Simulation summary

Compound & Space group & Case & Method & Result \\
\hline
trigonal CdPbS$_2$ & P3m1, #156 & same cell size and shape as PbCdSe$_2$ & vdW-DF-cx & calculated minimum direct energy gap 1.552 eV \\
trigonal ordered W$_{0.5}$Mo$_{0.5}$STe & P3m1, #156 & - & SCAN & calculated minimum direct energy gap 1.356 eV \\
monoclinic S$_4$SnZr & P2/m, #10 & - & LDA & volume per atom 21 Å³/atom \\
hexagonal CCrInSc & P$\bar{6}$m2, #187 & - & PET-OMat-S (machine-learned potential) & frequency of the lowest Γ-point optical mode (negative values denote imaginary frequencies) 54.13 cm^-1 \\